Simulation summary

| crystal | space group | method | remark | net magnetic moment [μB/atom] |
|---|---|---|---|---|
| Ir2AgP2Cl | I4/mmm, no. 139 | GGA-PBEsol | - | 0.0 |
| CsYSiS4 | P212121 | r²SCAN | - | 0.0 |
| Al7Cr8Sb8PoO48 | Cmm2, no. 35 | r2SCAN+U | the magnetic order is undecided | 0.2 |
| La3Be2B4 | P-3m1, no. 164 | r2SCAN+rVV10 | - | 0.0 |
| CsLu3Zr2N6 | P-3m1, no. 164 | r²SCAN | - | 0.0 |
| Ta3Co2OsN | Fd-3m, no. 227 | r²SCAN | - | 0.0 |
| B2AsPS6 | R3, no. 146 | r2SCAN+rVV10 | - | 0.0 |
| Ti4VC2N3 | R-3m, no. 166 | r²SCAN | - | 0.0 |
| Al3O4(OH) | P-1, no. 2 | r²SCAN | - | 0.0 |
| Ti11Ge4N18 | C2/m, no. 12 | r²SCAN | - | 0.0 |
| Rb2Ni9In11 | R-3m | r²SCAN | - | 0.0 |
| YAu2 | I4/mmm, no. 139 | r2SCAN+rVV10 | - | 0.0 |
| LiBaAl3N4 | I41/a | r2SCAN+rVV10 | - | 0.0 |
| LiHf4Ta14Re16Bi4 | P4/mmm, no. 123 | r²SCAN | - | 0.0 |
| Zr3C | R-3m, no. 166 | r²SCAN | - | 0.0 |
| Ca2AlTaO6 | R3, no. 146 | r²SCAN | - | 0.0 |